{"compound": "PtBr₂I₂", "space_group": "#2", "system": "neutral v_Br (site 2 of 2), 30 atoms per supercell, pure elements as reference", "method": "LDA", "remark": "doubtful: it includes the strain energy of another functional's geometry", "ΔEf [eV]": 1.5}
{"compound": "MoNi₃(10-10) slab", "space_group": "#194", "system": "13.0 Å thick", "method": "BEEF-vdW", "E_vac − EF [eV]": 4.8}
{"compound": "PdSnSe₂(11-20) slab", "space_group": "#166", "system": "3.9 Å thick", "method": "r2SCAN+SOC", "E_vac − EF [eV]": 4.7}
{"compound": "Sc₁₃Ag₁₃S₂O₂₄", "space_group": "#148", "system": "pair in the middle configuration", "method": "PBEsol", "pair binding energy (negative = bound) [eV]": 1.573}
{"compound": "Zr₃In(0001) slab", "space_group": "#194", "system": "10.3 Å thick", "method": "HSEsol", "theoretical energy band gap [eV]": 0.0}
{"compound": "ScAg₈(100) slab", "space_group": "#139", "system": "8.6 Å thick", "method": "HSEsol", "remark": "doubtful", "density of states within about 0.2 eV of the Fermi energy [states/eV per atom]": 0.401}
{"compound": "Fr₂NaFeCl₆(110) slab", "space_group": "#225", "system": "14.6 Å thick", "method": "r2SCAN+rVV10", "magnetic moment per atom [μB/atom]": 0.5}
{"compound": "TaMo₃(110) slab", "space_group": "#225", "system": "13.4 Å thick", "method": "SCAN+rVV10", "remark": "doubtful: it includes the strain energy of another functional's geometry", "surface energy γ [J/m²]": 3.3}
{"compound": "FeNiB₂(010) slab", "space_group": "#11", "system": "6.0 Å thick", "method": "PBEsol", "E_vac − EF [eV]": 5.2}
{"compound": "HgTl₄S₂", "space_group": "#2", "system": "As_S, 1 out of 10", "method": "HSE06", "remark": "doubtful: it includes the strain energy of another functional's geometry", "substitutional energy [eV]": 1.9}
{"compound": "Tl2HgSnS4", "space_group": "C2", "method": "PBEsol", "cell volume per atom [Å^3/atom]": 26}
{"compound": "Ag₅F₃Br₂(100) slab", "space_group": "#12", "system": "5.1 Å thick", "method": "PBEsol", "theoretical energy band gap [eV]": 1.0}
{"compound": "CsAgO", "space_group": "#139", "method": "r²SCAN", "C44 [GPa]": 5.62, "Poisson's ratio (Hill)": 0.334, "longitudinal sound speed in the polycrystalline material [km s⁻¹]": 2.662, "transverse elastic wave velocity in the polycrystal [km s⁻¹]": 1.328, "Debye temperature from elastic wave velocities [K]": 147.6}
{"compound": "Pb2SnS2Te", "space_group": "P3m1", "system": "neutral Te-on-Pb antisite (site 2 of 4), 36-atom cell", "method": "HSE06", "theoretical largest gap near EF [eV]": 0.641, "theoretical gap between the highest occupied and lowest unoccupied levels [eV]": 0.641}
{"compound": "AlGa₃Bi₄S₈", "space_group": "#2", "method": "r²SCAN", "remark": "doubtful: it includes the strain energy of another functional's geometry", "ΔH_mix relative to AlBiS₂ (C2/c) and GaBiS₂ (C2/c) [meV atom⁻¹]": 1.478}
{"compound": "Sc₄Ir₂Si", "system": "(0001) thin film, ≈15-Å-thick layer, indices in the ordered crystal's lattice basis", "method": "HSE06", "density of states within about 0.2 eV of the Fermi energy [states/eV per atom]": 0.442}
{"compound": "Fe3CoPt4", "space_group": "P4/mmm", "system": "(110) surface, 7.6 Å film", "method": "PBEsol", "magnetic moment per atom [μB/atom]": 1.6}
{"compound": "Y2RuIn3", "space_group": "P63/mmc", "system": "(10-10) surface, 15.0 Å film", "method": "r²SCAN", "surface energy γ [J/m²]": 1.1}
{"compound": "At2Br", "space_group": "C2", "system": "sheet, 1 layer", "method": "HSE06+D3(BJ)", "theoretical energy band gap [eV]": 1.9}
{"compound": "Zn₁₃Al₂", "space_group": "#166", "system": "neutral Hᵢ, cell size N_atoms = 30", "method": "PBEsol", "density of states within about 0.4 eV of the Fermi energy [states/eV per atom]": 0.268}
{"compound": "Sc₅GeTe₄(100) slab", "space_group": "#87", "system": "9.1 Å thick", "method": "r²SCAN", "average distance from each atom to its closest neighbor [Å]": 2.746, "slab thickness between the outermost nuclei [Å]": 8.699, "shortest interatomic contact [Å]": 2.601}
{"compound": "InPS₃Se", "space_group": "#1", "method": "HSE06", "a-axis length [Å]": 5.823, "b lattice parameter [Å]": 5.934, "c [Å]": 6.138}
{"compound": "BaNiGa₂", "space_group": "#166", "method": "r2SCAN+SOC", "cell volume per atom [Å^3/atom]": 23}
{"compound": "PdAgZn2", "space_group": "P4/mmm", "system": "(110) surface, 4.0 Å film", "method": "r²SCAN", "remark": "doubtful: it includes the strain energy of another functional's geometry", "surface energy γ [J/m²]": 1.2}